{"formula": "orthorhombic Sr2ZnAsBi", "sg": "Cmc21", "case": "tin on the bismuth site (Sn(Bi)), 1 in 6", "xc": "r²SCAN", "theoretical HOMO-LUMO energy gap ΔE_HL [eV]": 0.000}
{"formula": "(1 1 0) cubic Ti2WAl surface", "sg": "Fm-3m", "case": "11.1 Å film", "xc": "r²SCAN+SOC", "work function Φ [eV]": 4.53}
{"formula": "(10-10) hexagonal SrCu3 surface", "sg": "P63/mmc", "case": "10.8 Å film", "xc": "HISS", "theoretical band-gap energy [eV]": 0.00}
{"formula": "hexagonal MnMoP2", "sg": "P63/mmc", "xc": "PBEsol", "unit cell dimension a [Å]": 3.204, "lattice parameter c [Å]": 11.77, "crystal density [g/cm^3]": 6.757, "mean distance to the closest neighbouring atom [Å]": 2.329, "shortest interatomic distance [Å]": 2.292}
{"formula": "orthorhombic Sc3Rh", "sg": "Pnma", "xc": "r²SCAN", "electronic DOS in a window of about ±0.4 eV centered on the Fermi energy [states/eV per atom]": 0.933}
{"formula": "(1 1 0) tetragonal Zr3ZnIn2 surface", "sg": "P4/mmm", "case": "4.4 Å film", "xc": "LDA", "work function Φ [eV]": 4.04}
{"formula": "trigonal ZrTi2N3", "sg": "P-3m1", "case": "manganese on the titanium site (Mn(Ti)) (site 1 of 2), 25% Mn", "xc": "HISS", "net spin magnetization integrated over the cell [μB]": 0.794, "highest spin magnetic moment among all atomic sites [μB]": 0.975}
{"formula": "orthorhombic FeCo2Si2", "sg": "Pmma", "xc": "PBEsol", "crystal density [g/cm^3]": 6.706, "mean distance to the closest neighbouring atom [Å]": 2.324, "unit cell dimension a [Å]": 4.798, "unit-cell parameter b [Å]": 3.668, "lattice parameter c [Å]": 6.468, "mean separation ⟨d⟩ between silicon and its 6 closest neighbors [Å]": 2.348}
{"formula": "(11-20) hexagonal ordered CaZnSi0.5Ge0.5 surface", "sg": "P-6m2", "case": "4.2 Å film", "xc": "LDA", "remark": "doubtful: the gap is so narrow that the bands may be crossed or inverted", "theoretical direct gap E_g,dir [eV]": 0.058}
{"formula": "Hf2MnRh", "sg": "Fm-3m", "case": "(110) surface, 4.5 Å film", "xc": "PBEsol", "electronic DOS in a window of about ±0.2 eV centered on the Fermi energy [states/eV per atom]": 1.132, "DOS spin polarization near E_F [%]": -40.29, "highest spin magnetic moment among all atomic sites [μB]": 1.885}
{"formula": "(1 0 0) orthorhombic YbMgGe surface", "sg": "Pnma", "case": "3.6 Å film", "xc": "HSE06", "theoretical direct gap E_g,dir [eV]": 0.600}
{"formula": "Sc3HfCu2", "sg": "P4/mmm", "case": "(110) surface, 6.8 Å film", "xc": "r²SCAN", "work function Φ [eV]": 3.41}
{"formula": "tetragonal TiVCrMn", "sg": "P4mm", "case": "tungsten on the manganese site (W(Mn)), 1 in 8", "xc": "OFR2", "remark": "doubtful: it includes the strain energy of another functional's geometry", "substitution energy E_sub [eV]": 1.05}
{"formula": "BaAg2InSe4", "sg": "I-42m", "case": "(100) surface, 3.6 Å film", "xc": "r²SCAN", "γ_surf [J/m²]": 0.37}
{"formula": "(11-20) hafnium lead carbide MAX phase surface", "case": "8.3 Å film", "xc": "HSE06", "work function Φ [eV]": 3.72}
{"formula": "orthorhombic Sc4BiTe3", "sg": "Pmm2", "xc": "HSE06", "theoretical band-gap energy [eV]": 0.00}
{"formula": "(1 0 0) monoclinic WCr5 surface", "sg": "C2/m", "case": "8.6 Å film", "xc": "vdW-DF-cx", "electronic DOS in a window of about ±0.2 eV centered on the Fermi energy [states/eV per atom]": 0.963}
{"formula": "tetragonal MnFe7", "sg": "I4/mmm", "xc": "HSE06", "electronic DOS in a window of about ±0.2 eV centered on the Fermi energy [states/eV per atom]": 0.372, "DOS spin polarization near E_F [%]": -49.16, "highest spin magnetic moment among all atomic sites [μB]": 3.580}
{"formula": "(0 1 0) monoclinic Co2Ag3Al3 surface", "sg": "Cm", "case": "4.3 Å film", "xc": "PET-OMat-S (machine-learned potential)", "γ_surf [J/m²]": 1.33}
{"formula": "monoclinic SrYPd2", "sg": "Pm", "xc": "MS0", "theoretical band-gap energy [eV]": 0.00}
{"formula": "orthorhombic NaSi3Ge3", "sg": "Cmc21", "xc": "MACE-MPA-0 (machine-learned potential)", "remark": "doubtful: it relaxed to a cell whose proportions differ from the given one's by over 8%", "polycrystalline transverse sound velocity [km s⁻¹]": 2.774, "θ_D from elastic constants [K]": 335.3}
{"formula": "orthorhombic Ca2AgN", "sg": "Cmcm", "xc": "r²SCAN", "volume per atom [Å3/atom]": 20.2}
{"formula": "tetragonal ordered PbSe0.5Te0.5", "sg": "P4/nmm", "case": "neutral lead on the selenium site (Pb(Se)), 32-atom cell, from the pure elements", "xc": "SevenNet-l3i5 (machine-learned potential)", "formation enthalpy [eV]": 2.14}
{"formula": "CaZn2Sn2", "sg": "I4/mmm", "case": "(100) surface, 6.7 Å film", "xc": "WC", "remark": "doubtful: it includes the strain energy of another functional's geometry", "γ_surf [J/m²]": 0.77}